2H-MoTe2 (P63/mmc), -0.5% uniaxial strain along [0001]; r2SCAN+rVV10; lattice constant a 3.548 Å; lattice constant c 14.13 Å; density 7.570 g/cm³; mean distance to the nearest neighbour 2.724 Å; shortest distance from Te to its first shell of neighbours 2.724 Å; longest distance from Te to its first shell of neighbours 2.724 Å [experiment: unstrained MoTe2 (2H, P63/mmc): a = 3.519, c = 13.964 Å (slightly Te-deficient, MoTe2-x with x 0.01-0.1); unstrained MoTe2 (P63/mmc): density 7.7 g/cm³]
orthorhombic IrRu (Pmma); HSE06; computed band gap 0.0 eV
cubic O8SiSn6 (F-43m); HSE06; lowest optical phonon at the zone centre (negative if imaginary) -94.50 cm⁻¹
tetragonal CuPd2Sc (P4/mmm); HSE06; density of states within about 0.2 eV of the Fermi level 0.277 states/eV per atom; mean Fermi velocity 3.488 10⁵ m/s